formula	case	theory	remark	result
amorphous SiO2 with 4.1 OH per nm²	reaction Mo(CO)6 → Mo(CO)5* + CO at a full inhibitor layer of butyltrihydroxysilane (bound by Si(nBu)(OH)3 + H* → SiC4H11O2* + H2O; 2.8 per nm²), 1.45 nm² cell, gas at 10 Pa	transition-state theory on HSE06-D3(BJ)//r2SCAN+rVV10	not checked against measurements; from a constrained structure, not a true saddle; one patch of a glass that a learned potential made; the slab has a lower form; with estimated vibrations	log10 of the net rate per site in s⁻¹, ignoring competing reactions (150 °C) -17.0; log10 of the net rate per site in s⁻¹, ignoring competing reactions (250 °C) -13.5; log10 of the net rate per site in s⁻¹, ignoring competing reactions (350 °C) -11.1
a-Si3N4 surface bearing 4.3 NH2 groups and 4.3 NH groups per nm²	reaction N-H* + MoO2Cl2 → N-MoO2Cl* + HCl at a full inhibitor layer of phenol (bound by phenol → C6H5O* + H*; 1.7 per nm²), less one molecule per cell,, 1.16 nm² supercell, gas pressure 10 Pa	transition-state theory on optB88-vdW//r2SCAN+rVV10	not checked against measurements; its edge-sharing tetrahedra may be unusually reactive; one patch of a glass that a learned potential made; the slab has a lower form; with estimated vibrations	log10 of the net rate per site in s⁻¹, ignoring competing reactions (250 °C) 3.4; log10 of the net rate per site in s⁻¹, ignoring competing reactions (400 °C) 2.4; log10 of the net rate per site in s⁻¹, ignoring competing reactions (550 °C) 1.7
amorphous HfO2 with 6.7 OH per nm²	reaction butanal → butanal* (bound by its C and its O), 1.19 nm² cell, gas at 10 Pa	transition-state theory on HSE06-D3(BJ)//r2SCAN+rVV10	r2SCAN+rVV10 missed its lab check on sticking probabilities; one patch of a glass that a learned potential made; the product can fall back, so it assumes a further step that takes 1 s; with estimated vibrations	log10 of the net rate per site in s⁻¹, ignoring competing reactions (150 °C) -3.6; log10 of the net rate per site in s⁻¹, ignoring competing reactions (250 °C) -5.3; log10 of the net rate per site in s⁻¹, ignoring competing reactions (350 °C) -6.6; log10 of the net rate per site in s⁻¹, ignoring competing reactions (450 °C) -7.6
amorphous Al2O3 with 7.2 OH per nm², carrying the product of Mo(cht)(CO)3 → Mo(cht)(CO)2* + CO	reaction Mo(cht)(CO)2* + H2 → MoH(CO)2(cht·H)*, 1.11 nm² cell, gas at 10 Pa	transition-state theory on ωB97M-V//r2SCAN+rVV10	not checked against measurements; a higher saddle may lie on the way; one patch of a glass that a learned potential made; the product can fall back, so it assumes a further step that takes 1 s; the slab has a lower form; with estimated vibrations	log10 of the net rate per site in s⁻¹, ignoring competing reactions (150 °C) -16.5; log10 of the net rate per site in s⁻¹, ignoring competing reactions (250 °C) -15.3; log10 of the net rate per site in s⁻¹, ignoring competing reactions (350 °C) -14.5; log10 of the net rate per site in s⁻¹, ignoring competing reactions (450 °C) -14.0